PBEsol at r2SCAN's lattice gives Si(Y)-N(O) in cubic Y2O3 (Ia-3, No. 206) (charge -2, C1 symmetry) a Si–N bond length at the defect of 1.728 angstrom.